Simulation summary

Calculations on Ni-doped m-ZrO2 (P21/c), 9.38 cat% Ni, with 4.69% compensating O vacancies (fully relaxed Zr29Ni3O61 supercell, one special quasi-random structure) with r2SCAN+rVV10 (remark: not checked against measurements) yield a shortest edge of the pseudocubic cell of 5.142 Å, a middle edge of the pseudocubic cell of 5.173 Å and a longest edge of the pseudocubic cell of 5.306 Å.
Calculations on HfO2 in the orthorhombic Pbcn structure with 6.25% Pb on the cation sublattice and 3.12% charge-compensating vacancies on the O sublattice (fully relaxed Hf30Pb2O62 supercell, one special quasi-random structure) with PBEsol (remark: not checked against measurements) yield a shortest edge of the pseudocubic cell of 4.951 Å, a middle edge of the pseudocubic cell of 5.200 Å and a longest edge of the pseudocubic cell of 5.651 Å.
Calculations on tetragonal (P42/nmc) ZrO2 with S on 6.25% of the anion sites (unstrained Zr32O60S4 supercell) with PBEsol (remark: not checked against measurements; the tetragonal cell is distorted, and is tetragonal only on average) yield a shortest edge of the pseudocubic cell of 5.154 Å, a middle edge of the pseudocubic cell of 5.173 Å and a longest edge of the pseudocubic cell of 5.299 Å.
Calculations on monoclinic (P21/c) HfO2 (clamped to the polar phase's (101) plane at -3% biaxial strain, in its own lowest orientation) with r2SCAN+rVV10 (remark: not checked against measurements; the monoclinic phase is strongly distorted) yield a shortest edge of the pseudocubic cell of 4.868 Å, a middle edge of the pseudocubic cell of 5.194 Å and a longest edge of the pseudocubic cell of 5.463 Å.
With LDA, we obtain for manganese-doped tetragonal HfO2 (space group P42/nmc) with Mn on 3.12% of its cation sites and compensating vacancies on 1.56% of its O sites (fully relaxed Hf31MnO63 supercell, one special quasi-random structure) (remark: not checked against measurements) a shortest edge of the pseudocubic cell of 5.006 Å, a middle edge of the pseudocubic cell of 5.006 Å and a longest edge of the pseudocubic cell of 5.093 Å.
Calculations on m-ZrO2 (space group P21/c) with substitutional Al at 6.25% and Ge at 3.12% of cation sites plus charge-compensating vacancies at 1.56% of O sites (fully relaxed Zr29Al2GeO63 supercell, one special quasi-random structure) with LDA (remark: not checked against measurements) yield a shortest edge of the pseudocubic cell of 5.057 Å, a middle edge of the pseudocubic cell of 5.118 Å and a longest edge of the pseudocubic cell of 5.262 Å.
With r2SCAN+rVV10, we obtain for m-Hf0.5Zr0.5O2 (space group P21/c) with substitutional Al at 3.12% and Y at 3.12% of cation sites plus charge-compensating vacancies at 1.56% of O sites (fully relaxed Hf15Zr15AlYO63 supercell, one special quasi-random structure) (remark: not checked against measurements) a shortest edge of the pseudocubic cell of 5.122 Å, a middle edge of the pseudocubic cell of 5.197 Å and a longest edge of the pseudocubic cell of 5.268 Å.
With r2SCAN, we obtain for magnesium-doped tetragonal HfO2 (space group P42/nmc) with Mg on 3.12% of its cation sites and compensating vacancies on 1.56% of its O sites (epitaxially strained to the (001) plane of the polar phase at +1% biaxial strain, in its own lowest-energy orientation, single Hf31MgO63 SQS) (remark: not checked against measurements; the tetragonal cell is distorted, and is tetragonal only on average) a shortest edge of the pseudocubic cell of 5.051 Å, a middle edge of the pseudocubic cell of 5.078 Å and a longest edge of the pseudocubic cell of 5.291 Å.
With LDA, we obtain for monoclinic (P21/c) ZrO2 with Fe on 12.5% of the cation sites and compensating vacancies on 3.12% of the O sites (stress-free, one quasi-random Zr28Fe4O62 cell) (remark: not checked against measurements) a shortest edge of the pseudocubic cell of 5.049 Å, a middle edge of the pseudocubic cell of 5.159 Å and a longest edge of the pseudocubic cell of 5.207 Å.
With HSE06, we obtain for tetragonal (P42/nmc) ZrO2 with Lu on 6.25% of the cation sites and Nb on 6.25% of the cation sites (stress-free, one quasi-random Zr28Lu2Nb2O64 cell) (remark: not checked against measurements) a shortest edge of the pseudocubic cell of 5.078 Å, a middle edge of the pseudocubic cell of 5.089 Å and a longest edge of the pseudocubic cell of 5.206 Å.
With r2SCAN, we obtain for monoclinic (P21/c) ZrO2 with Al on 18.8% of the cation sites and compensating vacancies on 4.69% of the O sites (stress-free, one quasi-random Zr26Al6O61 cell) (remark: not checked against measurements) a shortest edge of the pseudocubic cell of 5.078 Å, a middle edge of the pseudocubic cell of 5.142 Å and a longest edge of the pseudocubic cell of 5.265 Å.
With r2SCAN, we obtain for the tetragonal polymorph of Hf0.5Zr0.5O2 (P42/nmc) with germanium replacing 6.25% of the host cations (epitaxially strained to the (111) plane of the polar phase at +1% biaxial strain, in its own lowest-energy orientation, single Hf15Zr15Ge2O64 SQS) (remark: not checked against measurements; the tetragonal cell is distorted, and is tetragonal only on average) a shortest edge of the pseudocubic cell of 5.052 Å, a middle edge of the pseudocubic cell of 5.112 Å and a longest edge of the pseudocubic cell of 5.237 Å.
With LDA, we obtain for ZrO2:Sr (Pca2₁, 3.12% cation-site substitution, 1.56% of O sites vacant for charge balance) (epitaxially strained to the (111) plane of the polar phase at +2% biaxial strain, in its own lowest-energy orientation, single Zr31SrO63 SQS) (remark: not checked against measurements) a shortest edge of the pseudocubic cell of 5.063 Å, a middle edge of the pseudocubic cell of 5.085 Å and a longest edge of the pseudocubic cell of 5.262 Å.
Calculations on Sc-Ta co-doped m-ZrO2 (P21/c), 3.12 cat% Sc and 3.12 cat% Ta (fully relaxed Zr30ScTaO64 supercell, one special quasi-random structure) with LDA (remark: not checked against measurements) yield a shortest edge of the pseudocubic cell of 5.077 Å, a middle edge of the pseudocubic cell of 5.174 Å and a longest edge of the pseudocubic cell of 5.233 Å.
Calculations on tetragonal (P42/nmc) HfO2 with Ce on 12.5% of the cation sites, the dopants occupying adjacent cation planes in turn, normal to the b axis of the polar phase (unstrained Hf28Ce4O64 supercell) with LDA yield a shortest edge of the pseudocubic cell of 5.052 Å, a middle edge of the pseudocubic cell of 5.058 Å and a longest edge of the pseudocubic cell of 5.130 Å.
Calculations on the antipolar Pbca phase of Hf0.75Zr0.25O2 with uncompensated oxygen vacancies at 4.69% of the oxygen sites (fully relaxed Hf24Zr8O61 supercell, one special quasi-random structure) with LDA (remark: not checked against measurements) yield a shortest edge of the pseudocubic cell of 4.958 Å, a middle edge of the pseudocubic cell of 4.984 Å and a longest edge of the pseudocubic cell of 5.182 Å.
Calculations on antipolar o-ZrO2 (Pbca) with 6.25% Al cation substitution compensated by 1.56% vacancies on the O sublattice (epitaxially strained to the (001) plane of the polar phase at 0% biaxial strain, in its own lowest-energy orientation, single Zr30Al2O63 SQS) with LDA (remark: not checked against measurements) yield a shortest edge of the pseudocubic cell of 4.978 Å, a middle edge of the pseudocubic cell of 5.000 Å and a longest edge of the pseudocubic cell of 5.190 Å.
With r2SCAN+rVV10, we obtain for indium- and tantalum-codoped ZrO2, space group Pbcn (No. 60), cation-site fractions 12.5% In and 12.5% Ta (fully relaxed Zr24In4Ta4O64 supercell, one special quasi-random structure) (remark: not checked against measurements) a shortest edge of the pseudocubic cell of 4.967 Å, a middle edge of the pseudocubic cell of 5.195 Å and a longest edge of the pseudocubic cell of 5.675 Å.
With r2SCAN, we obtain for tetragonal (P42/nmc) ZrO2 co-doped with La on 3.12% and Y on 3.12% of the cation sites, with compensating vacancies on 1.56% of the O sites (fully relaxed Zr30LaYO63 supercell, one special quasi-random structure) (remark: not checked against measurements) a shortest edge of the pseudocubic cell of 5.119 Å, a middle edge of the pseudocubic cell of 5.123 Å and a longest edge of the pseudocubic cell of 5.233 Å.
With PBEsol, we obtain for tetragonal (P42/nmc) Hf0.5Zr0.5O2 with In on 12.5% of the cation sites and Nb on 12.5% of the cation sites (stress-free, one quasi-random Hf12Zr12In4Nb4O64 cell) (remark: not checked against measurements) a shortest edge of the pseudocubic cell of 5.062 Å, a middle edge of the pseudocubic cell of 5.068 Å and a longest edge of the pseudocubic cell of 5.233 Å.
With r2SCAN, we obtain for tetragonal (P42/nmc) Hf0.5Zr0.5O2 co-doped with Gd on 6.25% and Si on 3.12% of the cation sites, with compensating vacancies on 1.56% of the O sites (fully relaxed Zr15Hf14Gd2SiO63 supercell, one special quasi-random structure) (remark: not checked against measurements; the tetragonal cell has distorted in this method) a shortest edge of the pseudocubic cell of 5.104 Å, a middle edge of the pseudocubic cell of 5.106 Å and a longest edge of the pseudocubic cell of 5.210 Å.
With LDA, we obtain for strontium-doped tetragonal ZrO2 (space group P42/nmc) with Sr on 6.25% of its cation sites and compensating vacancies on 3.12% of its O sites (fully relaxed Zr30Sr2O62 supercell, one special quasi-random structure) (remark: not checked against measurements) a shortest edge of the pseudocubic cell of 5.057 Å, a middle edge of the pseudocubic cell of 5.074 Å and a longest edge of the pseudocubic cell of 5.102 Å.
Calculations on tetragonal (P42/nmc) Hf0.25Zr0.75O2 with Ba on 6.25% of the cation sites and compensating vacancies on 3.12% of the O sites (stress-free, one quasi-random Zr23Hf7Ba2O62 cell) with r2SCAN+rVV10 (remark: not checked against measurements; the tetragonal cell is distorted, and is tetragonal only on average) yield a shortest edge of the pseudocubic cell of 5.113 Å, a middle edge of the pseudocubic cell of 5.173 Å and a longest edge of the pseudocubic cell of 5.175 Å.
With r2SCAN+rVV10, we obtain for calcium-doped tetragonal HfO2 (space group P42/nmc) with Ca on 3.12% of its cation sites and compensating vacancies on 1.56% of its O sites (epitaxially strained to the (111) plane of the polar phase at -3% biaxial strain, in its own lowest-energy orientation, single Hf31CaO63 SQS) (remark: not checked against measurements; the tetragonal cell is distorted, and is tetragonal only on average) a shortest edge of the pseudocubic cell of 5.107 Å, a middle edge of the pseudocubic cell of 5.110 Å and a longest edge of the pseudocubic cell of 5.246 Å.
With r2SCAN+rVV10, we obtain for Er-doped m-ZrO2 (P21/c), 6.25 cat% Er, with 1.56% compensating O vacancies (epitaxially strained to the (001) plane of the polar phase at 0% biaxial strain, in its own lowest-energy orientation, single Zr30Er2O63 SQS) (remark: not checked against measurements) a shortest edge of the pseudocubic cell of 5.075 Å, a middle edge of the pseudocubic cell of 5.279 Å and a longest edge of the pseudocubic cell of 5.307 Å.
With r2SCAN, we obtain for antipolar o-ZrO2 (Pbca) with 3.12% Ca cation substitution compensated by 1.56% vacancies on the O sublattice (epitaxially strained to the (001) plane of the polar phase at +2% biaxial strain, in its own lowest-energy orientation, single Zr31CaO63 SQS) (remark: not checked against measurements) a shortest edge of the pseudocubic cell of 4.978 Å, a middle edge of the pseudocubic cell of 5.177 Å and a longest edge of the pseudocubic cell of 5.394 Å.
Calculations on antipolar o-Hf0.5Zr0.5O2 (Pbca) with 6.25% Al cation substitution compensated by 1.56% vacancies on the O sublattice (epitaxially strained to the (001) plane of the polar phase at +3% biaxial strain, in its own lowest-energy orientation, single Hf15Zr15Al2O63 SQS) with PBEsol (remark: not checked against measurements) yield a shortest edge of the pseudocubic cell of 4.871 Å, a middle edge of the pseudocubic cell of 5.165 Å and a longest edge of the pseudocubic cell of 5.387 Å.
Calculations on aluminum and tantalum co-doped Hf0.5Zr0.5O2, antipolar orthorhombic phase (Pbca), at 6.25% and 6.25% of cation sites, respectively (fully relaxed Hf14Zr14Al2Ta2O64 supercell, one special quasi-random structure) with LDA (remark: not checked against measurements) yield a shortest edge of the pseudocubic cell of 4.935 Å, a middle edge of the pseudocubic cell of 4.991 Å and a longest edge of the pseudocubic cell of 5.162 Å.
With LDA, we obtain for monoclinic (P21/c) Hf0.5Zr0.5O2 with Lu on 18.8% of the cation sites and compensating vacancies on 4.69% of the O sites (stress-free, one quasi-random Hf13Zr13Lu6O61 cell) (remark: not checked against measurements; the monoclinic phase is strongly distorted) a shortest edge of the pseudocubic cell of 5.128 Å, a middle edge of the pseudocubic cell of 5.139 Å and a longest edge of the pseudocubic cell of 5.260 Å.
With r2SCAN, we obtain for antipolar orthorhombic (Pbca) HfO2 with Si on 6.25% of the cation sites (clamped to the polar phase's (001) plane at -3% biaxial strain, in its own lowest orientation, one quasi-random Hf30Si2O64 cell) (remark: not checked against measurements) a shortest edge of the pseudocubic cell of 4.847 Å, a middle edge of the pseudocubic cell of 5.139 Å and a longest edge of the pseudocubic cell of 5.220 Å.
Calculations on Mg-doped m-Hf0.5Zr0.5O2 (P21/c), 6.25 cat% Mg, with 3.12% compensating O vacancies (epitaxially strained to the (001) plane of the polar phase at -2% biaxial strain, in its own lowest-energy orientation, single Hf15Zr15Mg2O62 SQS) with r2SCAN+rVV10 (remark: not checked against measurements) yield a shortest edge of the pseudocubic cell of 4.944 Å, a middle edge of the pseudocubic cell of 5.116 Å and a longest edge of the pseudocubic cell of 5.363 Å.
Calculations on tetragonal (P42/nmc) HfO2 with Al on 6.25% of the cation sites and Ta on 6.25% of the cation sites (clamped to the polar phase's (001) plane at -2% biaxial strain, in its own lowest orientation, one quasi-random Hf28Al2Ta2O64 cell) with r2SCAN (remark: not checked against measurements; the tetragonal cell is distorted, and is tetragonal only on average) yield a shortest edge of the pseudocubic cell of 4.891 Å, a middle edge of the pseudocubic cell of 5.151 Å and a longest edge of the pseudocubic cell of 5.284 Å.